* ordered Zr$_{0.5}$Ti$_{0.5}$Se$_{3}$ (No. 6): optB88-vdW ΔH$_{f}$ -1.00 eV atom⁻¹
* Ti$_{6}$Ga$_{2}$C (No. 123): DFT (r2SCAN) ΔH$_{f}$ -0.55 eV atom⁻¹
* Ba3In4O9 (R3): MACE-MPA-0+D3(BJ) (machine-learned potential) ΔH$_{f}$ -2.20 eV atom⁻¹
* MgPtPd$_{2}$ (No. 123): DFT (r2SCAN) ΔH$_{f}$ -0.52 eV atom⁻¹